Calculated properties

compound & space group & system & functional & remark & result \\
\hline
Ta2C & P-3m1 & Hf on Ta's site & r²SCAN & not checked against measurements & solution energy (against bulk Hf and bulk Ta) -0.09 eV \\
the gas-phase oxidative addition RhCl3 + Cl2 → RhCl5 & - & - & r2SCAN-D4//ωB97X-D3(BJ) & the same calculation in ωB97M-V missed its lab check on transition metals' reaction enthalpies; a ground state's spin is unsure; the path may end in a higher isomer of the product & reaction enthalpy at 298 K -92.4 kJ/mol \\
clean GaAs(110) & - & reaction NH3(g) → NH2* + H* (dissociative adsorption; NH2 goes to the Ga atom and H to the As atom) at two bonded surface atoms (bare Ga and bare As), 1.35 nm² cell & r2SCAN+rVV10 & - & zero-point correction to the activation barrier (from the adsorbed state) -0.21 eV; zero-point correction to the transition-state energy (relative to the separated reactants) -0.08 eV; zero-point correction to the adsorption energy before reaction 0.12 eV; zero-point correction to the reaction energy (from the separated reactants to the product) -0.04 eV \\
perovskite SrZrO3 with 1 Zr vacancy and 2 O vacancies in 8 formula units & - & lowest arrangement found, stress-free, space group P1 & r2SCAN+rVV10 & not checked against measurements; the perovskite cell is partly reconstructed & mean bond length of Sr 2.592 Å; shortest bond of Sr 2.313 Å; effective coordination number of Sr 6.8; largest displacement of Sr from its ideal site 2.98 Å; mean bond length of Zr 2.076 Å; shortest bond of Zr 1.922 Å \\
amorphous mixed oxide of indium, gallium and zinc in the atomic proportions 2:1:1 & - & Zn atom (neighbours O at 1.86, 1.94, 2.05 and 2.12 Å; nearest metal Zn at 2.71 Å; 2.72 Å from the defect) at an O vacancy (charge +2; the missing O was bonded to 2 In, 1 Ga and 1 Zn; nearest metals In at 2.1 Å, Ga at 2.4 Å, In at 2.7 Å, Zn at 2.7 Å and In at 3.5 Å) & HSE06 ΔSCF on r2SCAN geometries & not checked against measurements; a learned potential made the glass; without the cell's charged background, about 0.2 eV higher per unit of positive charge & core-level Zn 2p binding-energy shift (relative to its element's mean in the defect-free film) -0.13 eV \\
the gas-phase dissociative ionization e⁻ + VH(OEt)3 → V(OEt)3⁺ + H + 2 e⁻ & - & - & r2SCAN-D4//ωB97X-D3(BJ) & not checked against measurements & thermochemical threshold energy at 0 K 8.37 eV \\
wurtzite AlN & P63mc & Al-site Zr (Zr_Al), charge -1, spin 1, about C3v symmetry, nucleus: Zr with 5 N at 2.14 to 2.66 Å, part of the defect and with the most spin & DD-PBE0 on HSE06 geometries & hardly checked against measurements for such a metal; the orbital term is left out, and may be large; the isotropic part lacks core polarization & axial ⁹¹Zr hyperfine coupling b (A∥ = a + 2b) -6.68 MHz \\
monoclinic ZrO2 & P21/c & C on O's site next to Y on Zr's site, charge +2, spin 1/2, on the O site with 3 Zr at a mean 2.09 Å, about C1 symmetry, nucleus: O with 1 C at 1.37 Å, 1 Zr at 2.15 Å and 1 Y at 2.30 Å, 1.37 Å from the atom with the most spin & r2SCAN on HSE06 geometries & - & quadrupole coupling eQVzz/h of ¹⁷O -7.51 MHz; net spin on the atom (in its Voronoi cell) 0.116 electrons \\
single N atom on free-standing 1L h-BN with a four-atom vacancy of one B plus its three first neighbours & - & - & rev-vdW-DF2 on r2SCAN+rVV10 geometries & barely checked against measurements & binding energy (at its deepest site, against the free atom, positive if bound) 6.40 eV; energy relative to ½ N2 (at its deepest site) -1.29 eV; energy relative to an adatom on the pristine sheet (at its deepest site) -5.89 eV \\
clean β-Ga2O3(010) surface & - & Si atom (in C3H9Si; bonded to 3 C, and to O of the surface) of reacted SiHMe3 (split into C3H9Si (on O) and H (on Ga)), surface coverage 0.73 nm⁻² & r2SCAN on r2SCAN+rVV10 geometries & the surface is metastable, as it has a lower form; other products may be lower & Bader charge of Si (ground state) 2.88 e; Bader charge of Si (with the core hole, counting its charge) 2.18 e; adsorbate's gain of Bader electrons with the core hole (which overstates the charge transfer) 0.23 \\
ferroelectric Pca2_1 Hf0.5Zr0.5O2(001) film sandwiched between W(110) electrodes under short-circuit conditions & - & 8 cation planes, ordered alloy, bcc W strained to fit, abrupt single-domain slab, polarization taken from cubic fluorite, bottom to top, O interstitial sitting between cation planes 3 and 4 from the bottom, one per 79 Å², neutral cell & RPBE on r2SCAN+rVV10 geometries & not checked against measurements & formation energy of the added O (relative to O2 at 0 K, uncorrected) 1.91 eV \\
gas-phase reaction LaCp2(tBu) → LaCp2 + tBu & - & - & a collision-limit estimate on ωB97M(2)//PBE0-D3(BJ) & not checked against measurements & log10 of an upper bound on the high-pressure rate constant in s⁻¹ (200 °C) -4.4; log10 of an upper bound on the high-pressure rate constant in s⁻¹ (300 °C) 0.0; log10 of an upper bound on the high-pressure rate constant in s⁻¹ (400 °C) 3.1 \\
reaction Ru(Me-amd)2(CO)2(g) + 3/2 SiH4(g) → Ru(s) + 3/2 SiH3N(C(CH3)(NCH3))(CH3)(g) + 1/2 C2H6(g) + CH2NH(g) + 2 CO(g) & - & Me-amd: N,N'-dimethylacetamidinate & RPBE//rev-vdW-DF2 & this method missed its lab check, putting depositions too far uphill & electronic reaction energy 0.97 eV; reaction free energy with each gas at 1 bar (200 °C) -0.97 eV; reaction free energy with each gas at 1 bar (300 °C) -1.37 eV; reaction free energy with each gas at 1 bar (400 °C) -1.75 eV \\
amorphous In-Ga-Zn oxide (In:Ga:Zn = 1:1:4) & - & Ga atom (with a share of the trapped electrons; neighbours O at 1.91, 1.93 and 1.95 Å; nearest metal Zn at 2.52 Å; 2.56 Å from the defect) at interstitial H (charge -1; as a hydroxyl; nearest metals Zn at 2.4 Å, Ga at 2.6 Å, Zn at 2.6 Å, Ga at 2.7 Å and Zn at 2.8 Å) & r²SCAN & a learned potential made the glass; the structure isn't a minimum in HSE06; it may ionize in a larger cell; metals trap two of the electrons, and in HSE06 such forms are almost never as stable as charge +1; includes a lasting rearrangement of the glass & gain of s electrons in the atom's sphere (relative to the same atom without the defect) 0.13 \\
TaI5* on Si-terminated TaSi2(10-12) precovered by CH3* at 6.5 nm⁻² & - & lateral cell area: 1.53 nm² & rev-vdW-DF2 & this method missed its lab check on clean surfaces; the surface itself rearranges; an adsorbed state may be short-lived; the clean surface was searched harder than the layer; it binds differently on the clean surface & change in adsorption energy from the clean surface (positive if weaker) 1.92 eV \\
TaP & I41md & freestanding (001) thin film (t = 1.14 nm), 8-atomic-layer asymmetric slab, ordered N adsorption on the Ta-terminated top side at 9 × 10¹⁴ atoms/cm², 300 K, conduction along the low-conductance in-plane <100> axis & RPBE on rescaled r2SCAN geometries & not checked against measurements & ballistic conductance per width 4.95 G₀/nm; ballistic conductance per cross-sectional area 0.334 ×10¹⁵ S/m²; ratio to the bulk's ballistic conductance per area 6.63; ratio to the bulk's conductivity (at the same constant relaxation time) 4.70 \\
NaCl-type CaO with 1 Sr substituted for Ca per 16 formula units & - & pseudocubic axes with a ≤ b ≤ c, stress-free Im-3m structure & PBEsol & the same calculation in PBEsol on the r2SCAN+rVV10 structure missed its lab check & optical permittivity along a 3.86; optical permittivity along b 3.86; optical permittivity along c 3.86 \\
hydroxylated m-HfO2(-111) (2.3 terminal OH and 2.3 μ-OH per nm²) & - & band of the rock of CH2 bonded to Al and C (mixed with the Al-O stretch of OH bonded to Al and Hf; bend of OH bonded to Al and Hf; the higher in wavenumber of 2 such; one mode per cell) at the reacting site after the step O-H* + AlEt3 → O-AlEt2* + C2H6, A_cell = 1.3 nm² & PBEsol & such values missed their lab check in r2SCAN+rVV10; the product may have lower forms & harmonic wavenumber 622 cm-1 \\
gaseous V(NtBu)Cl3 & - & name: (tert-butylimido)trichlorovanadium & binary-encounter-Bethe (BEB) theory on G0W0 levels//ωB97X-D3(BJ) & not checked against measurements & electron-impact ionization rate coefficient (Maxwellian electrons, kT = 2 eV) 4.6e-16 m³/s; electron-impact ionization rate coefficient (Maxwellian electrons, kT = 3 eV) 4.5e-15 m³/s; electron-impact ionization rate coefficient (Maxwellian electrons, kT = 5 eV) 3.3e-14 m³/s; electron-impact ionization rate coefficient (Maxwellian electrons, kT = 10 eV) 1.8e-13 m³/s \\
SiH2F* → SiHF* + H* on Si-terminated HfSi(210) (b < c < a) & - & - & optB88-vdW//rev-vdW-DF2 & not checked against measurements & reaction energy (each species adsorbed separately) 0.07 eV \\
amorphous InGaZnO4 of low density (5.24 g/cm³) & - & metal with a share of the trapped electrons at an O vacancy holding one H (charge -1; with two electrons trapped on metals) & r2SCAN ΔSCF & not checked against measurements; a learned potential made the glass; some sites may ionize in a larger cell; most sites are probably less stable than at charge +1 & scatter (1σ) of the core-level Ga 2p binding-energy shift (over 11 sites where that is Ga) 0.25 eV; scatter (1σ) of the core-level Zn 2p binding-energy shift (over 11 sites where that is Zn) 0.34 eV \\
amorphous SiO2 surface model (OH coverage = 4.1 nm⁻²) & - & band of the rock of CH3 bonded to C (mixed with the C-C stretch of CH3 bonded to C; 2 modes per cell) at the reacting site before the step O-H* + O-Ru(EtCp)* → (O)2Ru* + EtCpH (earlier: Ru(EtCp)(dmpd) binds at O-H and loses dmpd as Hdmpd; dmpd = 2,4-dimethylpentadienyl), A_cell = 1.5 nm² & PBEsol & such values missed their lab check in r2SCAN+rVV10; one small patch, and a learned potential made the glass & harmonic wavenumber (intensity-weighted mean) 1050 cm-1 \\
α-In2Se3-type monolayer of AlInSSe2 with Se-Al-S-In-Se stacking from the bottom & - & homogeneous switching, fixed lattice constants, start: fourfold cation beneath, sixfold above, s = all-atom path length, polar state with fourfold cation beneath & r2SCAN+rVV10 & not checked against measurements & height of the middle anion above the metals' mean at s = 4.51 Å -0.48 Å \\
bond scission in adsorbed SiCl3I yielding SiCl2I* + Cl* on the Si/Ti-terminated (131) plane of the C54 polymorph of TiSi2 (Miller indices for a < b < c) & - & - & rev-vdW-DF2 & this method missed its lab check; an adsorbate has partly split; it probably has a faster way to split; further bonds break past the saddle & activation barrier from the adsorbed reactant 0.16 eV \\
amorphous In-Zn mixed oxide with a molar In-to-Zn ratio of 1:3 & - & In atom (bonded to 6 O; to 5 O without the defect; 3.48 Å from the defect) at an O vacancy (charge +2; the missing O was bonded to 3 In and 1 Zn; nearest metals In at 2.0 Å, Zn at 2.3 Å, In at 2.4 Å, In at 2.7 Å and In at 3.5 Å) & r²SCAN & such values missed their lab check, which had only other elements; a learned potential made the glass; includes a lasting rearrangement of the glass & quadrupole coupling C_Q of ¹¹⁵In -234 MHz; field-gradient asymmetry η 0.53 \\
RuAl & Pm-3m & P on Al's site near Al on Ru's site & RPBE & not checked against measurements; may not be converged with the cell's size & formation energy relative to that of P on Ru's site -1.18 eV \\
intermediate of the gas-phase ligand exchange Rh(EtCp)(cod) + AlH3 → RhH(cod) + AlH2(EtCp) & - & singlet, with both the old and the new bonds; cod: 1,5-cyclooctadiene & ωB97M-V//ωB97X-D3(BJ) & not checked against measurements & enthalpy at 298 K relative to the separated reactants -52.4 kJ/mol \\
zircon-type ZrSiO4 & - & interstitial Ni (Ni_i) & r²SCAN & - & Bader charge of the Ni atom (defect charge +3) 1.38 e; Bader charge of the Ni atom (defect charge +2) 1.21 e; Bader charge of the Ni atom (defect charge +1) 0.74 e; Bader charge of the Ni atom (defect charge 0) 0.25 e; Bader charge of the Ni atom (defect charge -2) -0.50 e \\
argutite (GeO2) & - & interstitial Ti (Ti_i), atoms exchanged with reservoirs of the pure elements & HSE06 & a lower state may be missing; a hybrid suits this metal reservoir poorly; not checked against measurements & formation energy with Fermi level in mid gap -1.67 eV; most stable charge with Fermi level in mid gap 4 e; formation energy with Fermi level at valence band top (charge +4) -9.22 eV; formation energy with Fermi level at valence band top (charge +2) -4.53 eV \\
gaseous Fe(OAc)3 & - & name: tris(acetato)iron & binary-encounter-Bethe (BEB) theory on G0W0 levels//ωB97X-D3(BJ) & not checked against measurements & total electron-impact ionization cross section at 12 eV 0.306 Å²; total electron-impact ionization cross section at 15 eV 2.04 Å²; total electron-impact ionization cross section at 20 eV 6.99 Å²; total electron-impact ionization cross section at 30 eV 15.2 Å²; total electron-impact ionization cross section at 50 eV 23.1 Å²; total electron-impact ionization cross section at 70 eV 25.7 Å² \\
reaction NiCp2(g) + 25/2 O2(g) → Ni(s) + 10 CO2(g) + 5 H2O(g) & - & - & optB88-vdW//rev-vdW-DF2 & this method missed its lab check, putting depositions too far uphill & electronic reaction energy -53.77 eV; reaction free energy with each gas at 1 bar (200 °C) -54.02 eV; reaction free energy with each gas at 1 bar (300 °C) -54.16 eV; reaction free energy with each gas at 1 bar (400 °C) -54.30 eV \\
a bilayer of WSiGeN4 (N-Ge-N-W-N-Si-N from the bottom) on MoSi2N4 sliding from AbBcBbA BcCaCcB to AbBcBbA CaAbAaC stacking & - & sites lettered from the bottom, anions in capitals, strained to a common lattice & rev-vdW-DF2 & not checked against measurements & lattice constant 2.930 Å; change in the electrostatic potential step (vacuum above minus below) -216.2 mV; switchable 2D polarization (half the magnitude of the change in the vertical dipole per area) 0.957 pC/m; peak interlayer shear stress (out of AbBcBbA BcCaCcB stacking) 540 MPa \\